| crystal | symmetry | case | functional | result |
|---|---|---|---|---|
| ordered Ta0.5Nb0.5P | Imm2, #44 | uniaxial strain ∥ [010]: +3% | r2SCAN meta-GGA | lattice parameter a 3.289 Å; lattice parameter b 3.436 Å; unit cell dimension c 11.34 Å; ρ 8.703 g/cm3; mean nearest-neighbour (NN) spacing 2.537 Å; min. P–1NN distance 2.526 Å |
| CdMnSe2 (cadmium manganese selenide) | Pm, #6 | biaxially strained by +1% in the (100) plane | r2SCAN meta-GGA | lattice parameter a 7.270 Å; lattice parameter b 4.301 Å; unit cell dimension c 7.418 Å; ρ 4.946 g/cm3; mean nearest-neighbour (NN) spacing 2.573 Å; min. Cd–1NN distance 2.643 Å |
| Sb4S3Te3 | Immm | - | DFT-LDA | lattice parameter a 3.802 Å; lattice parameter b 5.928 Å; unit cell dimension c 22.73 Å; ρ 6.263 g/cm3; mean nearest-neighbour (NN) spacing 2.820 Å; min. Sb–1NN distance 2.690 Å |
| ordered ZnS0.8Se0.2 | I-4m2, #119 | - | r2SCAN meta-GGA | lattice parameter a 3.851 Å; unit cell dimension c 27.18 Å; ρ 4.401 g/cm3; mean nearest-neighbour (NN) spacing 2.349 Å; min. Se–1NN distance 2.425 Å; longest Se–neighbour distance in the first coordination sphere 2.425 Å |